Calculated properties

Crystal & Space group & System & Theory & Result \\
\hline
Nb2CN & Amm2, #38 & - & DFT-PBEsol & lattice parameter a 4.416 angstrom; b-axis lattice constant 4.412 angstrom; c 13.25 angstrom; density 8.177 g/cm3; mean nearest-neighbor separation 2.183 angstrom \\
α-Hg2MoO4 & C2/c & +2.4% uniaxial strain along [001] & r2SCAN+rVV10 & lattice parameter a 8.685 angstrom; b-axis lattice constant 11.48 angstrom; c 5.013 angstrom; density 8.223 g/cm3; mean nearest-neighbor separation 1.914 angstrom; shortest center-to-vertex distance in the O coordination polyhedron 1.747 angstrom \\